Calculated properties

## Ca4PNSe (Cmcm)
HSE06 + spin-orbit coupling results
undoped electrical conductivity over relaxation time at 900 K: 0.00013 ×10¹⁸ per Ω m s